Simulation summary

When MgHgSi2As4 (space group I-4) is calculated with r2SCAN, the formation energy is -0.24 eV/atom.
When MnPt5P (space group P4/mmm) is calculated with r2SCAN, the formation energy is -0.54 eV/atom.
When LaZnSn (space group P63/mmc) is calculated with r2SCAN, the formation energy is -0.77 eV/atom.
When Cs2Mg3Te4 (space group Ibam) is calculated with r2SCAN, the formation energy is -1.24 eV/atom.
We ran r2SCAN on Sr2CuGaO3S (space group P4/nmm) and found that its formation energy is -2.21 eV/atom.
When ordered YSe0.8S0.2 (space group R-3m) is calculated with r²SCAN+rVV10, the formation energy is -2.09 eV/atom.
When BaYCuTe3 (space group Cmcm) is calculated with r2SCAN, the formation energy is -1.48 eV/atom.
When AgMn3Cl8 (space group C2/m) is calculated with r²SCAN+rVV10, the formation energy is -1.39 eV/atom.
When La2Mn2Co15 (space group R-3m) is calculated with r2SCAN, the formation energy is -0.02 eV/atom.
When Mg2VO3 (space group I4/mmm) is calculated with r2SCAN, the formation energy is -2.73 eV/atom.
We ran r²SCAN+rVV10 on SrHgSn (space group P63/mmc) and found that its formation energy is -0.65 eV/atom.
We ran r2SCAN on ordered In1.5Ga0.5O3 (space group R3) and found that its formation energy is -1.87 eV/atom.
When Y3Ag4Sn4 (space group C2/m) is calculated with r2SCAN, the formation energy is -0.55 eV/atom.
We ran HSE06 on Mg3Ga4O9 (space group Cmm2) and found that its formation energy is -2.15 eV/atom.
When Cu2Ga2Se3S (space group C2) is calculated with HSE06, the formation energy is -0.66 eV/atom.
We ran r2SCAN on Fe2SnS4 (space group Pnma) and found that its formation energy is -0.43 eV/atom.